[PET-OMat-S (machine-learned potential)] LaCrB4 in Cmmm: mean atomic volume = 10.8 Å³/atom